DFT results

r2SCAN+rVV10 run on PtSe₂ (platinum diselenide) (P3̄m1, No. 164), 1T phase finished: Bader charge of Se (on the site beside 3 Pt) = -0.08 e, Bader charge of Pt (on the site beside 6 Se) = 0.15 e